DFT (r2SCAN) run on AuIn3Ti4 [P4/mmm] finished: ΔE_f = -0.3 eV atom⁻¹
hybrid DFT (HSE06) run on B4Ni5RhSc2 [Cmmm] finished: ΔE_f = -0.5 eV atom⁻¹
SevenNet-l3i5 (machine-learned potential) run on Sc2ZrN3 [I4/mmm] finished: ΔE_f = -1.9 eV atom⁻¹
MS-PBEl run on V3C4 [Immm] (remark: doubtful: the cell's symmetry or starting geometry may have kept it from a lower structure) finished: ΔE_f = 0.4 eV atom⁻¹
hybrid DFT (HSE06) run on C6Ta2V3W [P4mm] finished: ΔE_f = -0.5 eV atom⁻¹
DFT (PBEsol) run on Au3BiTe4 [C2/m] finished: ΔE_f = -0.1 eV atom⁻¹
hybrid DFT (HSE06) run on As2GaIn2P [Cm] (remark: doubtful: it includes the strain energy of another functional's geometry) finished: ΔE_f = -0.4 eV atom⁻¹
DFT (PBEsol) run on Ag2FrKTe2 [P-3m1] finished: ΔE_f = -0.6 eV atom⁻¹
DFT (LDA) run on Cd2Pb3S2Se3 [R3m] (remark: doubtful: it includes the strain energy of another functional's geometry) finished: ΔE_f = -0.5 eV atom⁻¹
DFT (PBEsol) run on Co3La2Ni [R-3m] finished: ΔE_f = -0.1 eV atom⁻¹
DFT (r2SCAN) run on Br2KLi4N [R-3m] finished: ΔE_f = -1.1 eV atom⁻¹
DFT (r2SCAN) run on BeNaSb [P6_3/mmc] finished: ΔE_f = -0.3 eV atom⁻¹